Simulation summary

- In5Te6 (space group C2/m): PBEsol elastic Debye temperature 190.3 K
- L10 VPt: PBEsol elastic Debye temperature 448.5 K
- Pt16BiP (space group C2/m): PBEsol elastic Debye temperature 185.9 K
- Ca3SbBrCl2 (space group P4/mmm): BEEF-vdW elastic Debye temperature 275.2 K
- monoclinic CaSe₂ (space group C2/c, monoclinic): optB88-vdW elastic Debye temperature 247.9 K
- monoclinic B₂Al₂P₃Sb (space group Cm, monoclinic): MACE-MPA-0+D3(BJ) (machine-learned potential) elastic Debye temperature 430.3 K
- orthorhombic Rh₂Pt₇ (space group Fmmm, orthorhombic): r2SCAN elastic Debye temperature 270.4 K
- trigonal MgPb₃Sn₂Te₆ (space group P3m1, trigonal): r2SCAN elastic Debye temperature 196.4 K
- tetragonal PtAg₃ (space group I4/mmm, tetragonal): r2SCAN elastic Debye temperature 227.0 K
- cubic Co₂GaGe (space group Fm3̄m, cubic), cell parameters taken from Co₂AlGe: PBEsol elastic Debye temperature 396.4 K
- Fe3GaTl2 (space group P4/mmm): PBEsol elastic Debye temperature 209.5 K
- PtS2 (space group Pnnm): PBEsol elastic Debye temperature 235.1 K